First-principles data

Within ωB97M-V/C-PCM//B3LYP-D4, the aqueous SiF3-OSi(OH)3 + OH⁻ reaction (Si–O cleavage, SiO2 cluster model) (associative pathway, 6 additional explicit waters, etchant concentration 1 mol/L) (remark: this method missed its lab check; no saddle was found, so a constrained structure stands in for it; in ωB97M-V/SMD it lies below a neighboring minimum, so is no barrier from that side) is found to have a Gibbs free energy of TS6 (Si-O bond cleavage) relative to the separated reactants at 25 °C of -44.7 kJ/mol.